DFT results

crystal, space group, case, method, remark, result
trirutile zinc tantalate, -, "bismuth atom occupying a tantalum lattice site, 1/8 substitution", HSE06, doubtful: it includes the strain energy of another functional's geometry, substitution energy 8.27 eV
YCoAl5, P4/mmm, -, LDA, -, density of states within about 0.4 eV of the Fermi level 0.311 states/eV per atom
CaPdIn2, Cmcm, -, vdW-DF3-opt1, -, density of states within about 0.2 eV of the Fermi level 0.418 states/eV per atom
SrCaRhGa, -, "(11-20)-oriented film, about 11 Å thick, orientation given in the ordered crystal's axes, with indium in place of the outermost gallium", HSE06, -, work function 3.14 eV
ordered Ga0.25Al0.75Sb, P3m1, "neutral antimony monovacancy (site 1 of 4), supercell of 32 atoms", vdW-DF2, "doubtful: the moment doesn't fit the electron count, so bands are partly filled on this k-mesh", net spin moment of the cell 0.668 μB; largest spin moment on one atom 0.041 μB
NiSnO3 (nickel(II) stannate), R3c, "copper atom occupying a nickel lattice site, 1/8 substitution", HSE06, doubtful, computed widest gap near the Fermi level 2.480 eV
Mg2Lu Laves phase(10-10), -, 15.4-Å-thick slab, MS-B86bl, -, computed band gap 0.00 eV
ordered WGe0.2Si1.8, I4mm, "niobium atom occupying a tungsten lattice site (site 1 of 5), doped with 5% niobium", r²SCAN, -, density of states within about 0.4 eV of the Fermi level 0.140 states/eV per atom
FeCo6Ga5(010), Cmmm, 12.1-Å-thick slab, LDA, -, density of states within about 0.2 eV of the Fermi level 0.580 states/eV per atom; spin polarisation near the Fermi level -12.48 %; largest spin moment on one atom 2.526 μB
Ni3Cu, Imm2, -, GGA-PBEsol, -, lattice constant a 2.455 Å; lattice constant b 8.078 Å; lattice constant c 4.276 Å
MnS2O6F2 (manganese(II) fluorosulfate), P-3, "two-dimensional structure, number of layers: 1", r2SCAN+D3(BJ), -, largest spin moment on one atom 4.447 μB
Ni2ZnPb4, C2/m, -, r2SCAN+rVV10, -, density of states within about 0.4 eV of the Fermi level 0.448 states/eV per atom
Ti2NbPd9, P4/mmm, "neutral palladium monovacancy (site 4 of 4), relative to the pure elements, supercell of 48 atoms", MS-B86bl, doubtful: it includes the strain energy of another functional's geometry, formation energy 2.26 eV
V6WGe, Amm2, "neutral Ge-on-V antisite (site 1 of 4), 32-atom cell", HISS, -, density of states within about 0.4 eV of the Fermi level 0.416 states/eV per atom
Cu2ZrS3, C2/m, -, r²SCAN, -, mean distance from S to its 3 nearest neighbours 2.387 Å
Hf3FeRh2, P4/mmm, -, PET-OMat-S (machine-learned potential), -, shear modulus (Hill average) 56.94 GPa; Young's modulus (Hill average) 154.0 GPa; elastic constant C11 242.9 GPa; elastic constant C12 125.1 GPa; elastic constant C13 140.2 GPa; elastic constant C33 269.2 GPa
Al5P2AsSb2, R3m, "(11-20) surface, 4.1 Å film", HSE06, -, computed band gap 2.48 eV
Ag3Sn, Imm2, "(100) surface, 4.7 Å film", GGA-PBEsol, doubtful, work function 4.40 eV
Ga3Al3N5As, P3m1, "neutral gallium monovacancy (site 2 of 3), relative to the pure elements, supercell of 48 atoms", r2SCAN+SOC, -, formation energy 2.03 eV
Fe2PtPdNi2, P4/mmm, -, PBEsol+DMFT, -, largest lasting moment of a d shell in the paramagnet 2.639 μB; largest instantaneous moment of a d shell 2.834 μB
MgCdZn2O4, Pmm2, "neutral Zn vacancy, 32-atom cell, from the pure elements", HSE06, doubtful: it includes the strain energy of another functional's geometry, formation energy 7.28 eV
LuBi2O4At, P4/mmm, "magnesium atom occupying a bismuth lattice site, 1/8 substitution", r²SCAN, -, substitution energy -1.85 eV
Cu2AsCl(11-20), P3m1, 10.0-Å-thick slab, BLYP, -, work function 4.90 eV
PtZn3, Pmmn, -, GGA-PBEsol, -, lowest optical phonon at the zone centre (negative if imaginary) 71.76 cm⁻¹